Computed values

| Compound | Case | Theory | Remark | min(a<sub>pc</sub>, b<sub>pc</sub>, c<sub>pc</sub>) [angstrom] | b<sub>pc</sub> (a<sub>pc</sub> ≤ b<sub>pc</sub> ≤ c<sub>pc</sub>) [angstrom] | Length of the longest pseudocubic cell edge [angstrom] |
|---|---|---|---|---|---|---|
| La-substituted Pbca Hf<sub>0.5</sub>Zr<sub>0.5</sub>O<sub>2</sub> (antipolar orthorhombic), La/(all cations) = 12.5%, compensating O vacancy site fraction = 3.12% | coherent with the (001) plane of the polar phase at -2% biaxial strain, in its own most stable orientation, one SQS supercell (Hf<sub>14</sub>Zr<sub>14</sub>La<sub>4</sub>O<sub>62</sub>) | DFT-LDA | not checked against measurements | 4.966 | 5.123 | 5.262 |